First-principles data

## reaction MoHCp(CO)3* → MoHCp(CO)2* + CO* on Mo(110) precovered with 9.1 NH per nm², 1.75 nm² cell
harmonic transition-state theory on rev-vdW-DF2 results
remark: this method missed its lab check on clean surfaces' barriers; the layer has a lower arrangement that the search missed; may be too fast, as any rise to the separated fragments isn't counted
common logarithm of the reaction probability per surface collision from the gas phase at 300 °C, layer blocking not included: 0.0

## elementary step CH3OH* ⟶ CH3O* + H* on a Ru(0001) surface precovered with 2,4-dimethylpentadienyl (C7H11) at 1.3 nm⁻², 1.59 nm² cell, dmpd: 2,4-dimethylpentadienyl
harmonic transition-state theory on RPBE//rev-vdW-DF2 results
remark: any barrier to entering the layer is left out
common logarithm of the reaction probability per surface collision from the gas phase at 300 °C, layer blocking not included: -8.3

## reaction HCOOH* → HCOO* + H* on Ir(211) precovered with 1.6 hfac per nm², 1.82 nm² cell, hfac: hexafluoroacetylacetonate
harmonic transition-state theory on RPBE//rev-vdW-DF2 results
remark: any barrier to entering the layer is left out
common logarithm of the reaction probability per surface collision from the gas phase at 300 °C, layer blocking not included: -0.4

## reaction Rh(MeCp)(chd)* → Rh(MeCp)* + chd* on Rh(211) precovered with 11.2 H per nm², 1.78 nm² cell, chd: 1,3-cyclohexadiene
harmonic transition-state theory on r²SCAN+rVV10//rev-vdW-DF2 results
remark: the same calculation in rev-vdW-DF2 missed its lab check on clean surfaces' barriers; DFT didn't follow the whole path; an earlier saddle may be higher; the slab's lower magnetic state isn't used; may be too fast, as any rise to the separated fragments isn't counted
common logarithm of the reaction probability per surface collision from the gas phase at 300 °C, layer blocking not included: 0.0